monoclinic ZrO₂ (space group P2₁/c), N_O-Sr_Zr complex, charge +2, spin 1/2, on the O site with 3 Zr at a mean 2.09 Å, about C1 symmetry, nucleus: Zr with 7 O at 2.01 to 2.35 Å, 3.15 Å from the atom with the most spin; PBEsol on HSE06 geometries; ⁹¹Zr nuclear quadrupole coupling constant (NQCC): -37.8 MHz; spin density integrated over the atom's Voronoi cell: 0.014 electrons